Crystal & Space group & System & Theory & Remark & Result & experiment \\
\hline
WSe$_2$ & - & free-standing 2D crystal, 180°-twisted bilayer with Se in the hollow position & rev-vdW-DF2 & - & lattice constant a 3.302 Å; mean distance to the nearest neighbour 2.543 Å; height between the outermost atoms 10.07 Å; spacing of the two layers' centres 6.708 Å & - \\
paraelectric hexagonal YMnO$_3$ & P6$_3$/mmc, hexagonal & - & LDA & - & net moment 0.8 μB per atom & YMnO3 (hexagonal, P63cm): saturation moment per atom = 0.04 μB (in a saturating field, average per Mn over oxygen-deficient strained film on Al2O3 with coexisting ferromagnetic and antiferromagnetic regions, SQUID magnetometry) \\
WSeS & P$\bar{6}$m2, hexagonal & 2/2 SL & PBE+D3(BJ) & - & bulk modulus 62 GPa & - \\
InGaSeS & Pm & 1 + 1 superlattice & PBEsol & - & volume 22 Å³ per atom & - \\
Cu$_2$InSb & Pmn2$_1$, orthorhombic & - & SevenNet-0 (machine-learned potential) & - & volume 19 Å³ per atom & - \\
Ta$_2$MoCo & Fm$\bar{3}$m, cubic & - & LDA & doubtful: it includes the strain energy of another functional's geometry & energy of formation -0.1 eV per atom & - \\
In$_2$MnAlO$_6$ & P$\bar{6}$m2, hexagonal & 1/1 SL & MACE-MPA-0 (machine-learned potential) & - & elastic Debye temperature 501.9 K & - \\
AlFeCo$_2$ & P4/mmm, tetragonal & - & PBEsol & - & volume 11 Å³ per atom & - \\
TaVCN & P3m1, trigonal & - & revPBE & - & density of states within about 0.4 eV of the Fermi level 0.610 states/eV per atom & - \\
ordered ZnSe$_{0.5}$Te$_{0.25}$S$_{0.25}$ & Pm, monoclinic & 2/2 SL & optB88-vdW & - & hole mass (harmonic mean over directions) 0.261 m_e & - \\
WS$_2$ & - & free-standing 2D crystal, parallel bilayer, S-on-S stacking & LDA & - & ionization potential 5.8 eV & - \\
InS & - & sheet, two layers, turned 180°, S over a hollow & PBE+D3(BJ) & - & lattice constant a 3.875 Å; mean distance to the nearest neighbour 2.534 Å; height between the outermost atoms 13.20 Å; spacing of the two layers' centres 8.020 Å & - \\